DFT results

| Crystal | Space group | Case | Functional | Ionisation energy [eV] |
|---|---|---|---|---|
| monoclinic Ti2Si2O7(110) slab | No. 12 | - | r2SCAN | 4.5 |
| Zn2SiO4-III | Pnma | (210) surface | r2SCAN | 7.3 |